First-principles data

We ran DFT-r2SCAN on CrCoIr2 (Cmcm) and found that its field gradient's asymmetry (Co) is 0.27.

We ran DFT-HSE06 on PbDyAgCl6 (P-31c, No. 163) (remark: 4f levels left out) and found that its computed band gap with spin-orbit coupling is 3.63 eV and its computed least direct gap with spin-orbit coupling is 3.65 eV.

When a Ge-site vacancy (V_Ge) in Hg2GeSiAs4 (I-4, No. 82) is calculated with DFT-HSE06 (remark: further charges may be stable), the transition level above valence band (+2/0) is 0.06 eV and the transition level below conduction band (+2/0) is 0.03 eV.

When Ce2VCdAs2O2 (P-4m2) is calculated with DFT-r2SCAN, the field gradient's asymmetry (As) is 0.66.

We ran vdW-DF2 on body-centered cubic rubidium (remark: from a calculation that gave no moduli) and found that its elastic constant C11 is 3.3 GPa, its elastic constant C12 is 3.1 GPa, its elastic constant C13 is 3.1 GPa, its elastic constant C33 is 3.3 GPa, its elastic constant C44 is 1.9 GPa and its elastic constant C66 is 1.9 GPa. Experimentally, Rb (Im-3m) has a C11 of 2.96 GPa (single crystal, 298 K), a C12 of 2.5 GPa (bcc, 298 K) and a C44 of 1.64 GPa (single crystal, 298 K).

We ran r²SCAN with spin–orbit coupling on holes in 33R-silicon carbide and found that its highest power factor over relaxation time (300 K) is 11 ×10¹⁰ W/(m K² s) and its highest power factor over relaxation time (600 K) is 30 ×10¹⁰ W/(m K² s).

We ran DFT-r2SCAN on the 197Au Mössbauer spectrum of Nb4AuC2O (P-6m2, No. 187) and found that its quadrupole splitting (Au) is -3.59 mm/s, its field gradient Vzz (Au) is -33.8 ×10²¹ V/m² and its field gradient's asymmetry (Au) is 0.00.

When a vanadium-site vacancy (v_V) in Sr2VN3 (C2/c, No. 15) is calculated with r²SCAN with HSE06 band edges, the transition level above valence band (0/-1) is 1.77 eV and the transition level below conduction band (0/-1) is 0.77 eV.

When an As-site vacancy (V_As) in Al8SbAs7 (F-43m, No. 216) (on the 24g position, fractional coordinates 0.5, 0.25, 0.25) is calculated with DD-RSH-CAM (remark: further charges may be stable), the transition level above valence band (+1/-1) is 1.13 eV and the transition level below conduction band (+1/-1) is 0.67 eV.

When Fe6Ge2C (P4/mmm, No. 123) is calculated with r²SCAN with spin–orbit coupling, the orbital moments (spins along c, C) is 0.005 μB.

We ran HSE06 with spin–orbit coupling on electrons in NaYO2 (sodium yttrium oxide) (C2/c, No. 15) and found that its Seebeck coefficient at 600 K (doping 1e+18 per cm³) is -544 μV/K, its Seebeck coefficient at 600 K (doping 1e+19 per cm³) is -353 μV/K, its Seebeck coefficient at 600 K (doping 1e+20 per cm³) is -202 μV/K and its Seebeck coefficient at 600 K (doping 1e+21 per cm³) is -100 μV/K.

When the 197Au Mössbauer spectrum of La2Ir3AuGa4 (P-4m2, No. 115) is calculated with DFT-r2SCAN, the quadrupole splitting (Au) is 1.34 mm/s, the field gradient Vzz (Au) is 12.6 ×10²¹ V/m² and the field gradient's asymmetry (Au) is 0.00.

We ran r²SCAN+rVV10 with HSE06 band edges on the Ca4P2O(001) (I4/mmm)/Cd2GeAs4(001) (Pnma) heterojunction and found that its valence offset (film less substrate) is -0.66 eV and its conduction offset (film less substrate) is 0.65 eV.

When the Bi2O2Se(112) (I4/mmm)/ScAl3N4(010) (Cm) [wurtzite (11-20)] heterojunction is calculated with r²SCAN+rVV10 with HSE06 band edges, the conduction offset (film less substrate) is -3.37 eV.

We ran DFT-r2SCAN on Y3MgAgAu2In2 (Amm2, No. 38) and found that its field gradient's asymmetry (Ag) is 0.04.

When ErPt (Pnma, No. 62) is calculated with DFT-r2SCAN, the field gradient Vzz (Pt) is -17.4 ×10²¹ V/m² and the field gradient's asymmetry (Pt) is 0.85.

When V on Mo's site in Y2MoO3(SeO3)3 (P-1) (in the growth that favours it most) is calculated with r²SCAN with HSE06 band edges, the formation energy with Fermi level at valence band top (charge +2) is 0.64 eV, the formation energy with Fermi level at valence band top (charge 0) is 1.36 eV and the formation energy with Fermi level at valence band top (charge -1) is 2.63 eV.

We ran r²SCAN+rVV10 on the 197Au Mössbauer spectrum of Ba2AuAt (R-3m, No. 166) and found that its quadrupole splitting (Au) is -0.13 mm/s, its field gradient Vzz (Au) is -1.19 ×10²¹ V/m² and its field gradient's asymmetry (Au) is 0.00.

We ran DFT-r2SCAN on In13Bi3 (Amm2) and found that its energy above hull is 78 meV/atom.

We ran r²SCAN+U on A-site-ordered perovskite YCu3Fe4O12 (300 K) and found that its frequency below which heat is carried in 100 nm grains (50%) is 102 cm-1 and its frequency below which heat is carried in 100 nm grains (90%) is 308 cm-1.

When spinel Sn3N4 (Fd-3m) (on the r2SCAN structure) is calculated with an optimally tuned hybrid with spin-orbit coupling, the computed least direct gap is 1.56 eV. Experimentally, it has a band gap of 1.55 eV (γ, spinel).

When SrLaAuSi3 (Fmmm, No. 69) is calculated with DFT-r2SCAN, the field gradient Vzz (Au) is 20.0 ×10²¹ V/m², the field gradient's asymmetry (Au) is 0.13, the quadrupole coupling size (Au) is 264 MHz and the highest NQR line (Au) is 132 MHz.

We ran r²SCAN with HSE06 band edges on Ti on the Bi site (Ti_Bi) in Bi12TiO20 (I23, No. 197) (growth conditions giving the lowest defect formation energy) (remark: further charges may be stable) and found that its formation energy with Fermi level in mid gap is 0.86 eV.

We ran r²SCAN with HSE06 band edges on Nb substituting for Hf (Nb_Hf) in m-hafnia (growth conditions giving the lowest defect formation energy) and found that its formation energy with Fermi level in mid gap is -0.53 eV.